crystal; space group; case; method; remark; result
adsorbate-free Al (111) facet; -; "C atom (in C2H5; bonded to 2 H and C, and to Al of the surface) of reacted GaEt3 (split into C4H10Ga (on Al) and C2H5 (on Al)), coverage 0.91 per nm²"; RPBE ΔSCF on r²SCAN+rVV10 geometries; "its lab check passed, but had no case like this; other products may be lower"; core-level C 1s binding energy (from the Fermi level, calibrated to one measured line) 283.22 eV
amorphous InGaZnO4 surface at a coverage of 6.9 OH per nm²; -; "C atom (in C6H17N2OZr; bonded to 3 H and N; one of 2 alike) of the adsorbed product of the step O-Zr(NEtMe)3* + H2O → O-Zr(NEtMe)2(OH)* + HNEtMe (earlier: Zr(NEtMe)4 binds at O-H and loses NEtMe as HNEtMe), coverage 0.86 per nm²"; r²SCAN ΔSCF on r²SCAN+rVV10 geometries; "not checked against measurements; one small patch, and a learned potential made the glass; the surface is metastable, as it has a lower form; the product may have lower forms"; "core-level C 1s binding-energy shift (relative to C bonded to 3 H and N in gaseous Zr(NEtMe)4, a mean over 4 such atoms) -0.30 eV; initial-state part of the C 1s shift (relative to C bonded to 3 H and N in gaseous Zr(NEtMe)4, a mean over 4 such atoms) 0.55 eV; final-state (screening) part of the C 1s shift (relative to C bonded to 3 H and N in gaseous Zr(NEtMe)4, a mean over 4 such atoms) -0.85 eV"
Si-rich hydrogenated amorphous silicon nitride (a-SiN:H, 13 at.% H, Si52N56H16 supercell); -; reaction Si-N + HCl → Si-Cl + H-N of one molecule with one Si-N bond, at one 1.73 Å bond picked as typical, with the attacked Si bonded to 1 H, 2 N and 1 Si, and the leaving N to 3 Si at angles of 108° and 127° to the bond, with the molecule beside it, before it reacts; r²SCAN+rVV10; the glass is a bond-switching model; "distance from the attacked Si to the leaving N 1.73 Å; distance from the attacked Si to the molecule's Cl 3.75 Å; distance from the molecule's Cl to the transferred H 1.33 Å; distance from the leaving N to the transferred H 4.16 Å"
the gas-phase protolysis YCp3 + HCOOH → Y(HCOO)Cp2 + CpH; -; -; PW6B95-D3(BJ)//ωB97X-D3(BJ); the same calculation in ωB97M-V missed its lab check on activation energies; activation enthalpy at 298 K (from separated reactants, singlet path) -26.1 kJ/mol
amorphous HfO2 with 6.7 F per nm²; -; "surface F atom (bonded to Si of the adsorbate; 1.9 Å below the adsorbate-free surface's top heavy atom) beside reacted Si2Cl6 (split into Cl5FSi2 (with F from the slab, on Hf) and Cl (on Hf)), coverage 0.84 per nm²"; r²SCAN+rVV10; "one small patch, and a learned potential made the glass; the surface is metastable, as it has a lower form; other products may be lower"; bond length F-Si (to the adsorbate) 1.60 Å
Cl transfer from adsorbed SiCl3I to the Si/Ti-terminated C54-TiSi2(131) surface (unit cell with a < b < c) to give SiCl2I* and Cl*; -; -; RPBE//rev-vdW-DF2; "it probably has a faster way to split; further bonds break past the saddle"; energy of the transition state relative to the gas-phase reactant -0.65 eV
SH/H-terminated Ge(100)-(2×1) (one of each per dimer, all SH on the same side of the dimer row); -; "band of the Hf-Cl stretch of Cl bonded to Hf (the lower in wavenumber of 2 such; one mode per cell) at the reacting site after the step S-H* + HfCl4 → S-HfCl3* + HCl, 1.3 nm² cell"; r²SCAN+rVV10; the product may have lower forms; "mean length of the stretching bonds 2.390 Å; Cartesian force constant between the bond's two atoms (along the bond) 9.6 eV/Å²; share of the named motion in the band 75 %"
HfB2; P6/mmm; Sc on Hf's site; optB86b-vdW on r²SCAN geometries; "not checked against measurements; may not be converged with the cell's size"; solution energy (against bulk Sc and bulk Hf) -0.13 eV
pristine MgO(100) surface; -; "reaction Si2Cl6 → SiCl3* + SiCl3* (dissociative adsorption; SiCl3 = trichlorosilyl), 1.41 nm² cell"; HSE06-D3(BJ)//r²SCAN+rVV10; r2SCAN+rVV10 missed its lab check on barriers; "activation barrier (from the start of the path) 0.64 eV; transition-state energy (relative to the separated reactants) -0.26 eV; reverse barrier (from the adsorbed state) 2.11 eV; overall barrier (largest rise from any state to a later one) 0.64 eV"
diamond cubic elemental silicon; -; Zn–Cr defect pair (Zn_Si–Cr_i), charge 0, spin 2, about Cs symmetry, nucleus: Si with 3 Si at 2.34 to 2.36 Å, 1 Zn at 2.53 Å and 1 Cr at 2.61 Å, 2.61 Å from the atom with the most spin, mean of 2 alike; HSE; the isotropic part lacks core polarization; "isotropic ²⁹Si hyperfine coupling a 21.8 MHz; axial ²⁹Si hyperfine coupling b (A∥ = a + 2b) 2.96 MHz"
amorphous multicomponent oxide with In, Ga and Zn cations in a mole ratio of 1:4:1; -; "O atom (bonded to 2 In and 1 Ga; 2.98 Å from the defect) at an O vacancy holding two H (charge +2; as one H on metal and a hydroxyl; the missing O was bonded to 1 In, 1 Ga and 1 Zn; nearest metals Ga at 2.0 Å, In at 2.2 Å, Zn at 2.2 Å, Ga at 3.2 Å and Ga at 3.8 Å)"; HSE06 on r²SCAN geometries; "such values missed their lab check; a learned potential made the glass"; quadrupole coupling C_Q of ¹⁷O 6.83 MHz
antipolar orthorhombic (Pbca) Hf0.5Zr0.5O2 doped with 12.5 cat.% Ga, charge-compensated by oxygen vacancies on 3.12% of the O sites; -; clamped to the polar phase's (001) plane at -2% biaxial strain, in its own lowest orientation, one quasi-random Hf14Zr14Ga4O62 cell; GGA-PBEsol; not checked against measurements; energy relative to the polar Pca21 film -2.9 meV per formula unit
α-cristobalite SiO2(101) slab with single (Q3) silanols at a coverage of 4.9 nm⁻²; -; "C atom (bonded to H, 2 C and Y; one of 12 alike) of intact adsorbed Y(EtCp)3, coverage 0.61 per nm²"; r²SCAN ΔSCF on r²SCAN+rVV10 geometries; not checked against measurements; "core-level C 1s binding-energy shift (relative to C bonded to H, 2 C and Y in gaseous Y(EtCp)3, a mean over 12 such atoms) -0.41 eV; initial-state part of the C 1s shift (relative to C bonded to H, 2 C and Y in gaseous Y(EtCp)3, a mean over 12 such atoms) 0.14 eV; final-state (screening) part of the C 1s shift (relative to C bonded to H, 2 C and Y in gaseous Y(EtCp)3, a mean over 12 such atoms) -0.55 eV"
monoclinic gallium sesquioxide; -; Al–Be defect pair (Al_Ga–Be_Ga), charge 0, spin 1/2, on the Ga site with 4 O at a mean 1.84 Å and the Ga site with 6 O at a mean 2.00 Å, about C1 symmetry, nucleus: O with 1 Be at 1.60 Å and 2 Ga at 1.83 to 1.94 Å, 2.7 Å from the atom with the most spin, the lower in isotropic coupling's size of 2 such; HSE; -; "isotropic ¹⁷O hyperfine coupling a -2.96 MHz; axial ¹⁷O hyperfine coupling b (A∥ = a + 2b) -3.99 MHz; quadrupole coupling eQVzz/h of ¹⁷O 5.61 MHz; field-gradient asymmetry η 0.41; net spin on the atom (in its Voronoi cell) 0.020 electrons; net s spin on the atom (in its PAW sphere) 0.001 electrons"
amorphous Ga-Zn oxide (Ga:Zn = 2:1); -; "O atom (bonded to 1 Ga and 2 Zn; 3.86 Å from the defect) at an O vacancy with one H 2.0 Å away (charge -1; as H on metal; the missing O was bonded to 2 Ga and 2 Zn; the metals nearest to the vacant site are Ga at 1.5 Å, Zn at 1.6 Å, Ga at 2.0 Å, Zn at 2.7 Å and Zn at 2.8 Å)"; r²SCAN; "such values missed their lab check; a learned potential made the glass; metals trap two of the electrons"; "quadrupole coupling C_Q of ¹⁷O 5.20 MHz; field-gradient asymmetry η 0.53"
the gas-phase oxygen transfer Pt(PF3)3 + N2O → PtO(PF3)3 + N2; -; -; PBE0-D3(BJ)//ωB97X-D3(BJ); "the same calculation in ωB97M-V missed its lab check on activation energies; strong spin-orbit coupling is left out; a far lower saddle may exist"; transition-state enthalpy at 298 K (relative to the separated reactants, triplet path, step 2 of 2) 226.3 kJ/mol
near-interfacial V_O defect with one H atom added, a-ZrO2 on a-Al2O3; -; 5.4 Å into the amorphous ZrO2 from interface 1; HISS; "one site in one model; a metastable level in HSE06; the passivant doesn't stay bonded at the defect; includes a wider rearrangement of the stack; the same calculation in HSE06 missed its lab check"; transition level above valence band of amorphous ZrO2 (+3/+2) 4.65 eV
Ru; P63/mmc; Ti-H pair (Ti on Ru's site and interstitial H), 96-site supercell, 4.28 Å apart, sharing 1 host neighbour, H beside 6 Ru; RPBE on rescaled r²SCAN geometries; not checked against measurements; binding energy (positive if they attract) -0.007 eV
tetragonal HfSiO4 (hafnium(IV) silicate); I4_1/amd; B–Si defect pair (B_Si–Si_Hf), charge -2, Cs symmetry, local vibrational mode: the 2nd highest of 3, mostly of atoms other than the defect's B, in a phonon gap; PBEsol at r²SCAN's lattice; its lab check passed, but had no case like this; harmonic wavenumber 775 cm-1
freestanding (010)-oriented Hf0.5Zr0.5O2 thin film 6 cation layers thick, cut from the ferroelectric orthorhombic Pca2_1 phase; -; polar axis c, Hf and Zr in alternate planes, 2×1 cell, bare, doped with 1 Si for Hf per 53 Å² cell, dopants in the outermost cation layer; r²SCAN+rVV10; not checked against measurements; "mean effective coordination number of Si 4.0; mean bond length of Si 1.639 Å; mean Bader charge of Si 3.21 e; mean change in the bond vectors far from the dopants 0.01 Å"
H-decorated V_O near the interface of SiO2 on the polar faces of 4H-polytype SiC; -; 2.6 Å into the amorphous SiO2 from interface 1, the Si face, (0001), of 4H-SiC against SiO2; HSE; "one site in one model; the passivant doesn't stay bonded at the defect; not checked against measurements"; "binding energy (positive if bound) relative to a free H atom (charge 0 before and after) 2.23 eV; binding energy (positive if bound) relative to a free H atom (Fermi level at the VBM of 4H-SiC) 2.38 eV; binding energy (positive if bound) relative to a free H atom (Fermi level at mid-gap of 4H-SiC) 2.23 eV; binding energy (positive if bound) relative to a free H atom (Fermi level at the CBM of 4H-SiC) 2.85 eV"
zinc-blende ZnS; F-43m; Ni on Zn's site; DD-RSH-CAM; -; "distance from the Ni atom to its nearest neighbour, S (charge 0) 2.34 Å; displacement of the Ni atom from the lattice site (charge 0) 0.10 Å; distance from the Ni atom to its nearest neighbour, S (charge -1) 2.31 Å; displacement of the Ni atom from the lattice site (charge -1) 0.05 Å"
the aqueous cleavage of the Ge-O bond of GeH(SiH3)2-OH (a cluster model of SiGe) by HF2⁻; -; 3 further explicit waters, etchant at 1 mol/L, associative path; ωB97M-V/SMD//B3LYP-D4; this method missed its lab check; "Gibbs energy barrier at 25 °C (largest rise from the reactants or any minimum reached first) 43.8 kJ/mol; log10 of the Eyring rate per bond in s⁻¹ (25 °C, 1 mol/L of etchant) 5.1; log10 of the second-order Eyring rate constant per bond in L mol⁻¹ s⁻¹ (25 °C, dilute limit) 5.1"
gas-phase dissociation Hf(OMe)4 → Hf(OMe)3 + OCH3; -; -; CCSD(T)//ωB97X-D3(BJ); not checked against measurements; bond dissociation energy at 0 K 5.16 eV
pristine TiN(100); -; "O atom (in C3H7O; bonded to C, and to Ti of the surface) of the adsorbed product of the step Ti(OiPr)4 → Ti(OiPr)3* + OiPr*, coverage 0.86 per nm²"; PBEsol ΔSCF on r²SCAN+rVV10 geometries; "its lab check passed, but had no case like this; not fully relaxed in its magnetic state; the product may have lower forms; the hole is probably overscreened in this small cell"; core-level O 1s binding energy (from the Fermi level, calibrated to one measured line) 531.33 eV
amorphous In-Ga-Zn oxide (In:Ga:Zn = 5:1:6); -; O atom (bonded to 1 In, 1 Ga and 2 Zn at 1.85 to 2.14 Å), defect-free, quenched sample 7; r²SCAN; "such values missed their lab check; a learned potential made the glass; the sign means little, as η is near 1"; "quadrupole coupling C_Q of ¹⁷O -1.64 MHz; field-gradient asymmetry η 0.99"
P vacancy near the pseudomorphic In0.5Ga0.5As/InP(001) interface; -; 5.2 Å into the InP from interface 1, at a site bonded to 4 In; r²SCAN; "one site in one model; one charge is only metastable; the same calculation in HSE06 missed its lab check"; "transition level above valence band of In0.5Ga0.5As (+3/+2) -0.31 eV; transition level above valence band of In0.5Ga0.5As (+3/+1) -0.49 eV; transition level above valence band of In0.5Ga0.5As (+2/+1) -0.66 eV; transition level above valence band of In0.5Ga0.5As (+1/0) 0.41 eV; transition level above valence band of In0.5Ga0.5As (+1/-1) 0.34 eV; transition level above valence band of In0.5Ga0.5As (0/-1) 0.26 eV"
OSG network (SiCOH) of composition Si32C16O48H32 whose bridging units are 25% CH2; -; reaction Si-O + CH3OH → Si-OCH3 + H-O of one molecule with one Si-O bond, at one 1.62 Å bond picked as typical, with the attacked Si bonded to 3 O and 1 C, and the leaving O to 2 Si at an angle of 143° to the bond; r²SCAN on r²SCAN+rVV10 geometries; "not checked against measurements; the glass is a bond-switching model"; energy of the molecule beside the bond before it reacts (relative to the free gas and the empty glass) -0.31 eV
wurtzite indium mononitride; -; interstitial Au atom (Au_i); DD-RSH-CAM; -; distance from the Au atom to its nearest neighbour, N (charge +1) 2.01 Å
antipolar orthorhombic (Pbca) ZrO2 with Se on 6.25% of the anion sites; -; stress-free, Zr32O60Se4 cell; DFT-LDA; not checked against measurements; "shortest edge of the pseudocubic cell 5.065 Å; middle edge of the pseudocubic cell 5.095 Å; longest edge of the pseudocubic cell 5.304 Å"
ZB gallium monoarsenide; -; Ga–O defect pair (Ga_As–O_As), charge +1, atom: As with 4 Ga at 2.48 to 2.58 Å, 3.6 Å from the defect; HSE06 ΔSCF on r²SCAN geometries; "such values missed their lab check; the ground state's spin is unsure; one k-point can split like atoms by about 0.3 eV"; core-level As 3d binding-energy shift (relative to the perfect crystal) 0.35 eV
Pt_2 on β-Si3N4(10-10) (4.5 NH2 nm⁻² and 4.5 NH nm⁻²); -; lowest form found, unreacted with the surface; HSE06+D3(BJ)//r²SCAN+rVV10; "the same calculation in r2SCAN+rVV10 missed its lab check; an atom lies within the surface; may include a change of the surface itself; a lower flat form between the capping groups may have been missed"; "binding energy per atom against isolated adatoms (positive if bound) 0.31 eV; energy to detach one atom as an isolated adatom 0.61 eV"